Relaxed structures from a DFT study of Fe on Ge's site at the perfect screw dislocation in Ge (Fd-3m)

They can include metastable forms and reference structures, such as a clean host or a free molecule. Learned potentials proposed many of the starting structures, and made any amorphous part.

The defect in the dipole's cell (FeGe575, charge -1, net moment 3 μB), relaxed in r2SCAN:
576
Lattice="21.2816 -19.7002 2.0054 20.7081 19.7002 -2.014 0 0 16.0607" pbc="T T T"
Ge 30.176 10.251 -1.009
Ge 27.845 9.467 -0.776
Ge 13.868 6.906 -0.66
Ge 13.87 9.366 -0.726
Ge 25.536 6.185 -0.565
Ge 16.187 10.21 -0.584
Ge 23.18 10.284 -0.569
Ge 25.488 13.588 -0.609
Ge 18.56 6.139 -0.488
Ge 20.876 6.982 -0.479
Ge 20.86 9.442 -0.524
Ge 16.18 12.672 -0.549
Ge 23.166 12.746 -0.516
Ge 18.496 13.511 -0.472
Ge 18.596 3.681 -0.341
Ge 18.465 15.97 -0.336
Ge 20.773 16.823 -0.313
Ge 20.701 19.279 -0.056
Ge 14.196 -0.473 0.05
Ge 16.456 0.381 -0.032
Ge 40.786 0.405 0.005
Ge 28.175 -0.369 0.071
Ge 5.832 0.47 0.085
Ge 25.775 -3.662 0.415
Ge 14.119 -2.936 0.372
Ge 5.712 2.919 0.372
Ge 36.041 3.628 0.397
Fe 30.348 0.596 0.47
Ge 33.706 2.799 0.507
Ge 28.095 -2.812 0.592
Ge 8.047 3.668 0.629
Ge 11.829 -6.294 0.745
Ge 11.839 -3.874 0.666
Ge 8.046 6.148 0.732
Ge 30.455 -6.968 0.875
Ge 31.356 6.959 0.86
Ge 31.36 9.422 0.944
Ge 10.359 9.42 1.01
Ge 9.474 -6.988 1.081
Ge 10.361 6.952 1.09
Ge 32.761 -6.134 1.218
Ge 29.042 3.744 1.198
Ge 29.022 6.193 1.185
Ge 12.693 10.205 1.231
Ge 32.742 -3.642 1.319
Ge 26.682 10.286 1.279
Ge 26.675 12.755 1.344
Ge 7.062 -2.776 1.437
Ge 12.758 2.798 1.405
Ge 15.055 6.108 1.396
Ge 17.363 9.404 1.44
Ge 24.355 9.466 1.42
Ge 15.003 13.496 1.442
Ge 15.077 3.646 1.55
Ge 22.051 6.167 1.536
Ge 17.375 6.944 1.491
Ge 24.369 7.005 1.452
Ge 19.681 10.245 1.483
Ge 19.666 12.704 1.528
Ge 21.98 13.546 1.517
Ge 4.747 -3.643 1.561
Ge 35.082 -2.915 1.583
Ge 26.742 2.894 1.574
Ge 10.756 -0.566 1.674
Ge 19.772 2.859 1.702
Ge 22.08 3.706 1.675
Ge 21.944 16.004 1.662
Ge 34.908 -0.465 1.875
Ge 26.735 0.427 1.898
Ge 17.553 -0.451 2.037
Ge 24.446 -0.401 1.979
Ge 2.279 0.438 1.987
Ge 12.975 0.37 1.965
Ge 19.857 0.404 1.982
Ge 37.25 0.382 1.983
Ge 6.971 -0.342 2.115
Ge 20.029 -16.839 2.273
Ge 22.337 -15.986 2.295
Ge 22.249 -3.697 2.305
Ge 17.602 -2.908 2.277
Ge 24.557 -2.848 2.348
Ge 37.237 2.831 2.348
Ge 22.317 -13.527 2.431
Ge 19.959 -6.999 2.438
Ge 22.274 -6.156 2.449
Ge 15.293 -3.753 2.382
Ge 4.54 3.738 2.386
Ge 17.651 -12.764 2.474
Ge 24.633 -12.687 2.509
Ge 17.648 -10.301 2.525
Ge 24.634 -10.226 2.544
Ge 19.966 -9.46 2.483
Ge 15.303 -6.21 2.521
Ge 15.328 -13.602 2.564
Ge 26.959 -6.924 2.625
Ge 10.626 -2.892 2.613
Ge 12.985 -9.497 2.731
Ge 26.951 -9.382 2.687
Ge 12.99 -7.046 2.739
Ge 29.316 -3.661 2.71
Ge 32.514 3.634 2.655
Ge 29.296 -6.129 2.829
Ge 9.201 3.005 2.763
Ge 32.535 6.103 2.799
Ge 30.073 0.514 2.983
Ge 9.102 0.595 3.047
Ge 30.177 10.26 3.008
Ge 33.97 -7.037 3.224
Ge 8.3 -6.131 3.16
Ge 30.173 2.94 3.203
Ge 11.551 6.113 3.169
Ge 8.315 -3.656 3.281
Ge 11.555 3.642 3.314
Ge 27.864 6.988 3.251
Ge 13.864 9.401 3.291
Ge 27.852 9.456 3.255
Ge 31.616 -2.863 3.38
Ge 13.875 6.934 3.36
Ge 16.189 10.219 3.43
Ge 23.175 10.276 3.443
Ge 25.482 13.576 3.392
Ge 18.552 6.132 3.524
Ge 25.538 6.186 3.453
Ge 20.869 6.975 3.531
Ge 20.856 9.436 3.488
Ge 16.175 12.68 3.462
Ge 23.163 12.737 3.495
Ge 18.491 13.519 3.543
Ge 36.264 -3.743 3.586
Ge 3.54 -2.838 3.63
Ge 16.271 2.819 3.618
Ge 25.564 3.725 3.576
Ge 38.575 -2.906 3.693
Ge 23.255 2.889 3.703
Ge 18.584 3.671 3.669
Ge 18.462 15.98 3.681
Ge 20.769 16.827 3.706
Ge 38.505 -0.447 3.931
Ge 27.964 -0.347 3.933
Ge 3.373 -0.394 3.983
Ge 21.034 -0.42 4.014
Ge 16.319 0.373 3.989
Ge 23.327 0.433 3.974
Ge 33.935 0.369 4.04
Ge 40.814 0.403 3.987
Ge 20.682 19.281 3.984
Ge 13.998 -0.489 4.099
Ge 5.633 0.457 4.065
Ge 23.515 -16.809 4.274
Ge 18.848 -16.028 4.315
Ge 18.771 -3.729 4.302
Ge 21.079 -2.876 4.279
Ge 21.146 -12.722 4.45
Ge 18.793 -6.188 4.439
Ge 25.748 -3.647 4.428
Ge 14.116 -2.937 4.386
Ge 31.718 -0.55 4.398
Ge 5.711 2.92 4.388
Ge 36.054 3.646 4.424
Ge 18.829 -13.567 4.458
Ge 25.806 -13.505 4.519
Ge 21.14 -10.261 4.492
Ge 16.477 -9.488 4.549
Ge 23.459 -9.419 4.536
Ge 16.478 -7.028 4.516
Ge 23.454 -6.958 4.484
Ge 14.156 -12.789 4.622
Ge 25.772 -6.113 4.584
Ge 11.781 -3.687 4.642
Ge 28.061 -2.786 4.557
Ge 33.735 2.803 4.56
Ge 28.128 -12.69 4.695
Ge 14.162 -10.333 4.689
Ge 28.13 -10.233 4.71
Ge 11.781 -6.167 4.745
Ge 7.991 3.857 4.684
Ge 8.002 6.276 4.763
Ge 30.469 -6.994 4.898
Ge 31.353 6.951 4.875
Ge 30.459 -9.453 4.969
Ge 10.366 9.422 5.029
Ge 31.355 9.417 4.956
Ge 9.467 -6.972 5.106
Ge 10.358 6.963 5.101
Ge 32.822 -6.298 5.23
Ge 29.036 6.151 5.235
Ge 32.828 -3.878 5.304
Ge 29.044 3.677 5.322
Ge 12.697 10.203 5.28
Ge 26.666 10.304 5.284
Ge 7.071 -2.817 5.418
Ge 15.053 6.093 5.409
Ge 24.349 9.466 5.434
Ge 26.659 12.763 5.359
Ge 12.768 2.76 5.452
Ge 22.044 6.168 5.547
Ge 17.374 6.939 5.508
Ge 24.36 7.005 5.464
Ge 17.362 9.403 5.454
Ge 19.683 10.243 5.496
Ge 19.668 12.706 5.54
Ge 15.013 13.486 5.472
Ge 21.986 13.55 5.529
Ge 4.751 -3.663 5.563
Ge 35.103 -2.935 5.606
Ge 26.717 2.915 5.606
Ge 15.086 3.624 5.57
Ge 9.069 0.548 5.69
Ge 19.765 2.859 5.712
Ge 22.073 3.709 5.685
Ge 21.952 16.011 5.675
Ge 35.176 -0.471 5.94
Ge 26.812 0.465 5.927
Ge 17.552 -0.454 5.999
Ge 6.851 -0.39 5.98
Ge 24.504 -0.39 6.017
Ge 19.839 0.403 5.966
Ge 37.434 0.378 6.015
Ge 12.861 0.326 6.128
Ge 2.277 0.436 6.052
Ge 20.037 -16.843 6.28
Ge 22.345 -15.995 6.304
Ge 22.25 -3.69 6.325
Ge 17.593 -2.909 6.283
Ge 22.324 -13.535 6.444
Ge 15.288 -3.758 6.4
Ge 24.561 -2.838 6.377
Ge 37.27 2.824 6.356
Ge 4.538 3.738 6.397
Ge 17.654 -12.755 6.492
Ge 24.64 -12.694 6.524
Ge 17.65 -10.295 6.542
Ge 19.968 -9.453 6.5
Ge 19.961 -6.994 6.458
Ge 15.302 -6.216 6.527
Ge 22.277 -6.15 6.468
Ge 15.335 -13.594 6.592
Ge 24.632 -10.235 6.558
Ge 26.95 -6.956 6.63
Ge 9.201 2.871 6.63
Ge 12.977 -9.495 6.715
Ge 26.958 -9.421 6.694
Ge 12.98 -7.035 6.702
Ge 29.268 -3.671 6.687
Ge 32.505 3.635 6.697
Ge 29.274 -6.141 6.827
Ge 10.628 -3.02 6.776
Ge 32.522 6.111 6.822
Ge 31.732 -0.631 6.994
Ge 30.173 10.255 7.02
Ge 10.729 -0.611 7.061
Ge 8.279 -6.127 7.183
Ge 31.623 -3.043 7.236
Ge 11.531 6.104 7.178
Ge 27.837 7.035 7.24
Ge 33.979 -7.043 7.297
Ge 8.275 -3.658 7.329
Ge 11.514 3.632 7.298
Ge 13.873 9.36 7.307
Ge 27.838 9.484 7.251
Ge 30.19 2.875 7.351
Ge 13.87 6.901 7.372
Ge 16.189 10.207 7.449
Ge 25.487 13.588 7.417
Ge 18.561 6.139 7.542
Ge 25.527 6.195 7.467
Ge 20.86 9.442 7.506
Ge 23.179 10.283 7.46
Ge 16.182 12.67 7.485
Ge 23.165 12.746 7.514
Ge 36.275 -3.756 7.606
Ge 3.558 -2.841 7.637
Ge 16.291 2.828 7.645
Ge 25.545 3.737 7.608
Ge 20.877 6.98 7.55
Ge 18.497 13.51 7.561
Ge 38.579 -2.909 7.722
Ge 23.237 2.893 7.716
Ge 18.598 3.68 7.689
Ge 18.465 15.969 7.701
Ge 20.772 16.823 7.722
Ge 33.853 0.321 7.903
Ge 38.531 -0.456 8.007
Ge 3.503 -0.393 8.009
Ge 20.984 -0.42 8.017
Ge 27.844 -0.392 8.045
Ge 16.463 0.381 7.999
Ge 23.28 0.436 7.968
Ge 40.81 0.405 8.034
Ge 20.694 19.277 7.988
Ge 14.201 -0.472 8.08
Ge 5.826 0.469 8.116
Ge 23.511 -16.806 8.298
Ge 18.867 -16.02 8.325
Ge 18.761 -3.724 8.315
Ge 21.067 -2.875 8.293
Ge 30.057 0.555 8.307
Ge 25.75 -3.666 8.445
Ge 14.12 -2.935 8.402
Ge 5.71 2.918 8.403
Ge 36.071 3.627 8.425
Ge 18.838 -13.563 8.47
Ge 25.809 -13.504 8.543
Ge 21.152 -12.72 8.46
Ge 21.143 -10.262 8.505
Ge 23.46 -9.421 8.549
Ge 16.467 -7.028 8.533
Ge 23.452 -6.962 8.5
Ge 18.783 -6.185 8.453
Ge 33.756 2.762 8.546
Ge 14.146 -12.774 8.64
Ge 16.472 -9.488 8.566
Ge 25.772 -6.128 8.595
Ge 28.067 -2.822 8.593
Ge 14.145 -10.305 8.702
Ge 11.84 -3.873 8.696
Ge 8.045 3.666 8.659
Ge 28.122 -12.669 8.761
Ge 28.126 -10.216 8.756
Ge 11.828 -6.293 8.774
Ge 8.045 6.145 8.762
Ge 30.462 -6.978 8.905
Ge 31.353 6.973 8.9
Ge 30.463 -9.444 8.983
Ge 10.359 9.413 9.041
Ge 31.36 9.435 8.975
Ge 9.473 -6.985 9.11
Ge 10.361 6.947 9.121
Ge 28.999 6.28 9.231
Ge 32.783 -6.191 9.255
Ge 32.783 -3.721 9.348
Ge 28.998 3.859 9.305
Ge 12.695 10.188 9.269
Ge 26.678 10.296 9.31
Ge 12.758 2.798 9.436
Ge 15.055 6.107 9.43
Ge 26.673 12.762 9.374
Ge 7.061 -2.775 9.467
Ge 17.376 6.942 9.523
Ge 24.366 7.01 9.488
Ge 17.364 9.402 9.473
Ge 24.353 9.471 9.452
Ge 19.682 10.243 9.514
Ge 15.004 13.486 9.482
Ge 21.981 13.545 9.549
Ge 4.745 -3.643 9.59
Ge 35.104 -2.936 9.619
Ge 26.719 2.921 9.619
Ge 15.077 3.645 9.582
Ge 22.05 6.168 9.569
Ge 19.666 12.702 9.561
Ge 10.757 -0.565 9.703
Ge 19.774 2.859 9.737
Ge 22.082 3.707 9.714
Ge 21.943 16.003 9.696
Ge 34.998 -0.484 9.922
Ge 24.385 -0.395 10.035
Ge 2.273 0.436 10.026
Ge 12.977 0.371 9.995
Ge 19.859 0.406 10.027
Ge 37.308 0.377 10.019
Ge 26.643 0.457 9.965
Ge 17.555 -0.45 10.074
Ge 6.968 -0.341 10.145
Ge 20.039 -16.839 10.3
Ge 22.344 -15.985 10.324
Ge 22.242 -3.697 10.337
Ge 17.602 -2.907 10.311
Ge 15.293 -3.751 10.413
Ge 24.547 -2.843 10.384
Ge 37.262 2.828 10.378
Ge 4.538 3.737 10.417
Ge 22.32 -13.526 10.461
Ge 17.656 -12.763 10.503
Ge 24.635 -12.687 10.539
Ge 19.966 -9.459 10.512
Ge 19.958 -6.999 10.469
Ge 22.272 -6.155 10.48
Ge 15.335 -13.604 10.594
Ge 17.649 -10.301 10.555
Ge 24.634 -10.226 10.574
Ge 15.304 -6.209 10.552
Ge 10.626 -2.89 10.642
Ge 26.95 -9.384 10.716
Ge 26.954 -6.926 10.652
Ge 29.3 -3.658 10.727
Ge 32.554 3.646 10.677
Ge 12.986 -9.493 10.762
Ge 12.991 -7.042 10.769
Ge 29.291 -6.131 10.846
Ge 9.2 3.005 10.793
Ge 32.547 6.117 10.827
Ge 30.086 0.614 10.916
Ge 30.177 10.273 11.04
Ge 9.101 0.595 11.076
Ge 8.299 -6.126 11.189
Ge 30.204 3.022 11.231
Ge 11.551 6.112 11.201
Ge 33.976 -7.059 11.269
Ge 8.315 -3.652 11.31
Ge 11.554 3.641 11.345
Ge 27.855 7.026 11.306
Ge 13.863 9.399 11.332
Ge 27.847 9.484 11.293
Ge 31.622 -2.918 11.351
Ge 13.875 6.932 11.395
Ge 25.484 13.577 11.425
Ge 25.537 6.196 11.492
Ge 20.857 9.435 11.52
Ge 16.189 10.215 11.464
Ge 23.175 10.277 11.476
Ge 16.175 12.675 11.5
Ge 23.164 12.737 11.527
Ge 36.263 -3.754 11.63
Ge 16.271 2.82 11.65
Ge 25.568 3.736 11.635
Ge 18.552 6.132 11.556
Ge 20.869 6.976 11.565
Ge 18.491 13.518 11.577
Ge 38.571 -2.91 11.733
Ge 3.54 -2.84 11.662
Ge 23.26 2.892 11.745
Ge 18.584 3.671 11.702
Ge 18.458 15.978 11.719
Ge 20.766 16.826 11.74
Ge 27.987 -0.324 11.921
Ge 38.486 -0.454 11.999
Ge 3.372 -0.395 12.018
Ge 16.317 0.374 12.023
Ge 33.965 0.389 12.04
Ge 40.799 0.398 12.039
Ge 20.679 19.28 12.025
Ge 13.997 -0.487 12.13
Ge 21.038 -0.415 12.067
Ge 23.333 0.44 12.05
Ge 5.632 0.458 12.098
Ge 31.754 -0.582 12.208
Ge 23.514 -16.81 12.307
Ge 18.864 -16.025 12.342
Ge 18.775 -3.726 12.335
Ge 21.083 -2.872 12.316
Ge 14.117 -2.935 12.417
Ge 5.709 2.921 12.42
Ge 36.076 3.654 12.444
Ge 18.835 -13.564 12.487
Ge 25.804 -13.506 12.55
Ge 21.15 -12.719 12.479
Ge 21.143 -10.258 12.522
Ge 16.481 -7.024 12.546
Ge 23.457 -6.953 12.514
Ge 18.796 -6.185 12.47
Ge 25.753 -3.637 12.457
Ge 14.167 -12.781 12.65
Ge 16.483 -9.484 12.579
Ge 23.462 -9.416 12.566
Ge 25.776 -6.107 12.612
Ge 28.069 -2.772 12.583
Ge 33.762 2.827 12.592
Ge 28.126 -12.692 12.725
Ge 14.167 -10.326 12.719
Ge 28.127 -10.235 12.74
Ge 11.782 -3.683 12.672
Ge 7.99 3.858 12.715
Ge 11.783 -6.162 12.775
Ge 8.001 6.278 12.794
Ge 30.458 -6.996 12.922
Ge 31.368 6.969 12.905
Ge 30.456 -9.455 12.995
Ge 31.361 9.43 12.981
Ge 9.467 -6.962 13.135
Ge 10.357 6.967 13.13
Ge 10.363 9.428 13.059
Ge 32.806 -6.295 13.256
Ge 32.802 -3.872 13.329
Ge 29.055 6.163 13.256
Ge 12.689 10.218 13.312
Ge 26.666 10.308 13.328
Ge 7.072 -2.817 13.449
Ge 29.09 3.696 13.378
Ge 15.053 6.091 13.442
Ge 26.66 12.766 13.396
Ge 12.768 2.76 13.482
Ge 17.373 6.938 13.539
Ge 24.36 7.008 13.503
Ge 17.363 9.401 13.487
Ge 24.349 9.468 13.468
Ge 19.683 10.243 13.528
Ge 15.006 13.491 13.502
Ge 4.753 -3.663 13.594
Ge 35.075 -2.937 13.639
Ge 26.761 2.914 13.644
Ge 15.085 3.624 13.601
Ge 22.044 6.17 13.581
Ge 19.67 12.704 13.571
Ge 21.988 13.549 13.56
Ge 9.071 0.549 13.719
Ge 19.765 2.86 13.745
Ge 22.073 3.711 13.721
Ge 21.955 16.01 13.705
Ge 17.549 -0.453 14.034
Ge 35.06 -0.478 14.018
Ge 6.854 -0.389 14.01
Ge 19.835 0.405 14.007
Ge 26.957 0.473 14.02
Ge 24.598 -0.372 14.068
Ge 2.276 0.435 14.088
Ge 37.351 0.37 14.074
Ge 12.858 0.326 14.159
Ge 20.033 -16.846 14.317
Ge 22.342 -15.998 14.338
Ge 17.595 -2.907 14.315
Ge 15.289 -3.755 14.431
Ge 22.268 -3.679 14.357
Ge 24.584 -2.825 14.416
Ge 37.252 2.823 14.396
Ge 4.536 3.738 14.43
Ge 22.321 -13.538 14.476
Ge 17.662 -12.748 14.519
Ge 19.974 -9.448 14.53
Ge 19.97 -6.987 14.488
Ge 22.287 -6.141 14.499
Ge 15.346 -13.584 14.619
Ge 24.637 -12.696 14.555
Ge 17.657 -10.288 14.572
Ge 24.63 -10.238 14.589
Ge 15.306 -6.212 14.558
Ge 12.984 -9.487 14.745
Ge 26.954 -9.425 14.724
Ge 12.983 -7.029 14.731
Ge 26.945 -6.962 14.659
Ge 29.25 -3.686 14.724
Ge 9.202 2.872 14.66
Ge 32.507 3.69 14.682
Ge 10.628 -3.019 14.807
Ge 31.453 -0.571 14.763
Ge 32.557 6.144 14.841
Ge 29.265 -6.149 14.852
Ge 10.728 -0.611 15.093
Ge 8.279 -6.126 15.216
Ge 31.583 -2.975 15.228
Ge 11.53 6.108 15.208
Ge 33.964 -7.021 15.332
Ge 30.28 2.696 15.269
Ge 11.514 3.634 15.328
Ge 27.853 7.013 15.278
Ge 8.276 -3.657 15.36
Ge 36.258 -3.751 15.638
Ge 25.558 3.727 15.636
Ge 3.561 -2.841 15.667
Ge 16.289 2.827 15.675
Ge 23.248 2.892 15.744
Ge 38.564 -2.906 15.753
Ge 38.496 -0.453 16.044
Ge 3.511 -0.393 16.038
Ge 21.007 -0.417 16.044
Ge 33.623 0.35 15.966
Ge 23.314 0.435 15.993
Ge 23.509 -16.807 16.332
Ge 18.769 -3.719 16.345
Ge 21.076 -2.871 16.322
Ge 18.855 -16.027 16.359
Ge 18.832 -13.566 16.502
Ge 21.148 -12.723 16.491
Ge 21.143 -10.263 16.536
Ge 23.458 -6.961 16.531
Ge 18.79 -6.177 16.483
Ge 25.808 -13.503 16.575
Ge 16.484 -9.474 16.595
Ge 23.46 -9.421 16.58
Ge 16.476 -7.018 16.563
Ge 25.779 -6.125 16.627
Ge 14.167 -12.747 16.665
Ge 14.16 -10.286 16.732
Ge 28.122 -12.667 16.793
Ge 28.126 -10.213 16.787
Ge 30.462 -9.436 17.014
